Calculated properties

[HSE06 on r2SCAN geometries] amorphous Ga2O3, H atom (neighbours Ga at 1.62 Å (which has 3 O), Ga at 1.92 Å (4 O); nearest O at 2.38 and 2.64 Å) at an O vacancy holding one H (charge +1; as H on metal; the missing O was bonded to 3 Ga; nearest metals Ga at 1.9 Å, Ga at 2.0 Å, Ga at 2.4 Å, Ga at 2.8 Å and Ga at 3.6 Å) (remark: such values missed their lab check, which had only other elements; a learned potential made the glass): ²H quadrupolar coupling constant (C_Q) = 0.073 MHz, asymmetry parameter η of the electric field gradient tensor = 0.26
[r2SCAN] interstitial H near the Al2O3/InAs(001) interface, the InAs being In-terminated, 1.0 Å into the InAs from interface 2, the lower cation-terminated (001) face of InAs against Al2O3, bonded to 1 O at charge +1, bonded to 1 In at charge -1 (remark: one site in one model; shallow levels aren't counted): charge state with the lowest formation energy at every Fermi level in the InAs gap = 1 e
[r2SCAN] amorphous In-Ga-Zn oxide (In:Ga:Zn = 2:1:1), O atom (bonded to 3 In; to 4 In without the defect; 2.80 Å from the defect) at an O vacancy (charge +2; the missing O was bonded to 2 In and 1 Ga; nearest metals In at 2.0 Å, In at 2.3 Å, Ga at 2.5 Å, In at 3.1 Å and In at 3.4 Å) (remark: not checked against measurements; a learned potential made the glass; includes a lasting rearrangement of the glass; without the cell's charged background, about 0.2 eV higher per unit of positive charge; with the core hole its sign may differ): initial-state ΔBE(O 1s) vs. the O mean in the defect-free film = 0.05 eV, initial-state O 1s core-level binding energy shift relative to the same atom in the defect-free structure = 0.06 eV
[HSE06//r2SCAN+rVV10] Ge(110):H (one H per top Ge atom) after 0.7 nm⁻² of the H is displaced by Cl, reaction H(surface) + HCl(g) → Cl(surface) + H2(g), periodic surface cell, 1.36 nm² in area (remark: r2SCAN+rVV10 missed its lab check on metals): coverage-averaged reaction energy, 0 → this coverage = -0.52 eV
[HSE06 ΔSCF on r2SCAN+rVV10 geometries] (OH + H)/Si(100)-(2×1) (one pair per dimer, all OH on one side of the row), C atom (bonded to 3 H and N; one of 8 alike) of intact adsorbed Zr(NMe2)4, surface coverage 0.85 nm⁻² (remark: not checked against measurements; the surface is metastable, as it has a lower form; at best metastable, as a reacted form is lower): C 1s BE shift relative to the average over 8 C atoms with 3 H and one N neighbor in free Zr(NMe2)4 molecules = -1.31 eV
[LAK ΔSCF on r2SCAN geometries] amorphous multicomponent oxide with In, Ga and Zn cations in a mole ratio of 1:4:1, Ga atom (neighbours O at 1.88, 1.91, 1.92, 1.92 and 1.98 Å; nearest metal Ga at 2.90 Å), quenched sample no. 4, free of defects (remark: not checked against measurements; a learned potential made the glass): EB(Ga 2p) − ⟨EB(Ga 2p, defect-free film)⟩ = 0.18 eV
[ωB97X-D3(BJ)] gas-phase protolysis Si(CH3)3(N(CH3)2) + CH3C(O)OH → Si(CH3)3(OC(CH3)(O)) + HN(CH3)2: Si–O internuclear separation for the new bond in the first-listed product = 1.71 Å, Mayer bond index for the Si-O bond formed in the first product = 1.00, q_Hirshfeld(Si) in product 1 = 0.45 e, d(H–N) of the new bond in the second product = 1.01 Å, H–N Mayer bond order in the second product (new bond) = 0.98
[r2SCAN+rVV10//rev-vdW-DF2] bond scission in adsorbed CHCHNH2 yielding CHCHNH* + H* on the Ni/Si termination of NiSi(010) (Miller indices for b < a < c) (remark: the same calculation in rev-vdW-DF2 missed its lab check): intrinsic activation energy of the surface step, from the adsorbed reactant = 0.70 eV
[harmonic transition-state theory on rev-vdW-DF2] the reaction Si3H8* → SiH3SiHSiH3* + H* on Ru/Si-terminated CsCl-type RuSi(110) precovered with 7.2 Cl per nm², 0.97 nm² cell (remark: this method missed its lab check on clean surfaces' barriers; the surface itself rearranges; the layer rearranges into a higher form than its reference, and a lower one may exist; it may split as it lands; the barrier may be too high, as the path starts above the reactants' lowest state): log10 kf(200 °C) in s⁻¹ = 2.8, log10 kf(300 °C) in s⁻¹ = 4.6, log10 kf(400 °C) in s⁻¹ = 5.9
[harmonic transition-state theory on optB88-vdW//rev-vdW-DF2] the reaction CH2CHCCH* → CHCHCCH* + H* on Ir(100) (remark: the same calculation in rev-vdW-DF2 missed its lab check on barriers): log10 kf(200 °C) in s⁻¹ = 10.2, log10 kf(300 °C) in s⁻¹ = 10.7, log10 kf(400 °C) in s⁻¹ = 11.1, log₁₀(k_−1/s⁻¹), reverse step, per site with θ = 1 for each reacting adsorbate, T = 300 °C = 7.6, log₁₀ of the surface reaction probability per collision from the gas phase at 300 °C = 0.0
[LAK ΔSCF on r2SCAN geometries] amorphous multicomponent oxide with In, Ga and Zn cations in a mole ratio of 3:1:1, metal with a share of the trapped electrons at an O vacancy holding one H (charge -1; with two electrons trapped on metals) (remark: not checked against measurements; a learned potential made the glass; without the cell's charged background, about 0.2 eV higher per unit of positive charge; most sites may ionize in a larger cell; some sites include a lasting rearrangement of the glass; most sites are probably less stable than at charge +1): ΔEB(In 3d) relative to the In average in the defect-free film (mean of 33 sites where the atom is In) = -0.44 eV, lowest In 3d binding energy shift among 33 In sites with respect to the In average in the defect-free film = -0.98 eV, shift in In 3d core-electron binding energy (ΔCEBE) from the In average of the film without defects, maximum of 33 indium sites = -0.10 eV, ΔEB(In 3d) relative to the In average in the defect-free film (mean of the 7 sites coordinated to 3 O) = -0.65 eV, ΔEB(In 3d) relative to the In average in the defect-free film (mean of the 21 sites coordinated to 4 O) = -0.41 eV, ΔEB(In 3d) relative to the In average in the defect-free film (mean of the 3 sites coordinated to 5 O) = -0.34 eV
[ωB97M-V/SMD//B3LYP-D4 with 12 explicit outer waters] aqueous [Ge(C9H6NO)(OH)5]²⁻, octahedral, singlet, ligand bound by 1 phenolic O; ligand, in any protonation state: 8-hydroxyquinolinate: total outer-water charge (IAO) = -0.78 e
[r2SCAN with semicore states] amorphous multicomponent oxide with In, Ga and Zn cations in a mole ratio of 4:1:1, In atom (bonded to 6 O at 2.09 to 2.26 Å), quenched sample no. 6, free of defects (remark: such values missed their lab check, which had only other elements; a learned potential made the glass; the sign means little, as η is near 1): ¹¹⁵In C_Q = -159 MHz
[PW6B95-D3(BJ)//ωB97X-D3(BJ)] gas-phase protolysis Ru(CH3)Cp(CO)2 + CH3OH → Ru(CH3O)(CH3)(CO)2 + CpH (remark: the same calculation in ωB97M-V missed its lab check on transition metals' reaction enthalpies): ΔH_rxn at 298 K = 173.4 kJ mol⁻¹
[ωB97X-D3(BJ)] reactant complex of the gas-phase abstraction Pt(CH3)3Cp + Cl → Pt(CH2)(CH3)2Cp + HCl, spin multiplicity 2: C–H separation for the bond that undergoes scission in the reaction = 1.10 Å, Mayer bond order (MBO) of the C–H bond cleaved during the reaction = 0.95, Cl–H distance (bond formed in the reaction) = 2.90 Å, MBO of the Cl–H bond that forms in the reaction = 0.00
[harmonic transition-state theory on r2SCAN+rVV10//rev-vdW-DF2] cleavage of CO2* into CO* and O* on CoAl(110) with Al/Co termination and 6.6 preadsorbed CO per nm², slab area 0.91 × 10⁻¹⁴ cm² per cell (remark: the same calculation in rev-vdW-DF2 missed its lab check on clean surfaces' barriers; the layer rearranges into a higher form than its reference, and a lower one may exist; any barrier to entering the layer is left out; the slab's lower magnetic state isn't used): log10 of the reactive sticking probability at 300 °C, assuming no blocking by the layer = 0.0
[r2SCAN] a-Ga-Zn-O (cation ratio Ga:Zn = 2:1), O atom (bonded to 2 Ga and 1 Zn; 2.38 Å from the defect) at interstitial H (charge -1; as H on metal; nearest metals Ga at 1.6 Å, Zn at 2.1 Å, Ga at 2.3 Å, Ga at 2.9 Å and Ga at 3.1 Å) (remark: such values missed their lab check; a learned potential made the glass; usually not the lowest form at this charge; includes a lasting rearrangement of the glass): ¹⁷O quadrupole coupling constant (C_Q) = 3.42 MHz, asymmetry parameter η of the electric field gradient tensor = 0.41
[ωB97X-D3(BJ)] product complex of the gas-phase protolysis Ru(MeCp)2 + HCl → Ru(MeCp)Cl + MeCpH, singlet; MeCpH: 1-methylcyclopentadiene: H–C distance (bond formed in the reaction) = 1.09 Å, MBO of the H–C bond that forms in the reaction = 0.94
[PBE0-D3(BJ)//ωB97X-D3(BJ)] gas-phase dissociative electron attachment e⁻ + LaH(NEtMe)2 → LaH(NEtMe) + NEtMe⁻ (remark: not checked against measurements): reaction threshold energy from thermochemistry at 0 K = 2.91 eV
[r2SCAN] rhombohedral LAO (space group R-3c), Co-for-Al substitution, global-minimum configuration found for each charge state (remark: rough, as the host's stress is far from linear; a doubtful electronic state; not checked against measurements): Ω_rel for q = +1 with EF at the valence-band maximum = -0.4 Å³, trace of the relaxation volume tensor for q = +1, EF at the CBM = -1.3 Å³
[r2SCAN ΔSCF on r2SCAN+rVV10 geometries] amorphous SiO2 with 4.1 OH per nm², surface O atom (bonded to Si, and to Sb of the adsorbate; 0.4 Å below the adsorbate-free surface's top heavy atom; one of 2 alike) beside the adsorbed product of the step O-H* + O-SbCl2* → (O)2SbCl* + HCl (earlier: SbCl3 binds at O-H and loses Cl as HCl), coverage 0.69 per nm² (remark: its lab check passed, but had no case like this; one small patch, and a learned potential made the glass; the surface is metastable, as it has a lower form; the product may have lower forms): initial-state component of the O 1s binding energy shift with respect to the substrate line = -0.29 eV
[r2SCAN] NbAs (space group I41md), free-standing 1.13 nm thick (112) film, 10 atomic layers, unlike faces with the top one Nb-terminated, with 3.2 Cl atoms/nm² adsorbed in an ordered layer on the top face, 300 K, current along [11-1] (remark: not checked against measurements; magnetic here, unlike the bulk, perhaps spuriously; functionals differ widely on its moments; very sensitive to the Fermi level): Sharvin conductance per unit width = 0.616 G₀/nm, ballistic conductance per unit cross-sectional area = 0.0421 ×10¹⁵ S/m², (G_bal/A)/(G_bal/A)_bulk = 1.42, σ/σ_bulk (same constant τ) = 0.667, G↑/(G↑ + G↓) in the ballistic limit (↑ = majority spin) = 86 %, ballistic conductance normalized to the clean-film value in the same crystallographic direction = 0.581
[r2SCAN + T-matrix and Boltzmann transport] 4H-silicon carbide (space group P6_3mc), Ti-for-C substitution, 4H, h-site C, charge +1, 1 unpaired electron, Ti relaxed away from the site like an interstitial beside a vacancy, defect density 1e20 cm⁻³, without free-carrier scattering, averaged over crystal directions (remark: this method missed its lab check on dopants that give free carriers; the defect's scattering is probably a little low; leaves out scattering by the defect's spin or reorientation): κ_lat at room temperature with boundary scattering (L = 20 nm) = 20.8 W m-1 K-1, κ_lat at room temperature with boundary scattering (L = 100 nm) = 38.8 W m-1 K-1, κ_lat at room temperature with boundary scattering (L = 1000 nm) = 68.3 W m-1 K-1
[transition-state theory on rev-vdW-DF2//r2SCAN+rVV10] β-Si3N4(0001) with 6.0 NH2 and 6.0 NH per nm², reaction N-SiH2(NH2)* + NH3 → N-SiH(NH2)2* + H2 (co-reactant's ligand exchange; following N-H* + SiH2(NEt2)2 → N-SiH2(NEt2)* + HNEt2 and then N-SiH2(NEt2)* + NH3 → N-SiH2(NH2)* + HNEt2; the grafted Si is bonded to one NH of the surface), 1.50 nm² cell (remark: r2SCAN+rVV10 missed its lab check on barriers): log10 surface reaction rate constant (s⁻¹, from the adsorbed state, 300 °C) = -1.3, log10 surface reaction rate constant (s⁻¹, from the adsorbed state, 400 °C) = 0.5